| crystal | space group | system | functional | remark | result |
|---|---|---|---|---|---|
| BaVF₆ (barium vanadium fluoride) | No. 166 | (112̄0) surface plane, 3.7 Å film | DFT-PBEsol | - | E_vac − E_CBM 5.21 eV |
| Mg-Mn compound Mg₁₃Mn | No. 12 | (110) surface plane, 14.2 Å film | PBEsol+DMFT | not the ground state | calculated band gap 0.00 eV |
| Ti-V compound TiV₅ | No. 65 | (100) surface plane, 6.4 Å film | DFT-PBEsol | - | WF 4.87 eV |
| BaRh₂GaAs (barium rhodium gallium arsenide) | No. 107 | (100) surface plane, 4.2 Å film | r²SCAN+SOC | - | near-Fermi-level density of states (DOS, window half-width ≈ 0.2 eV) 0.585 states/eV per atom |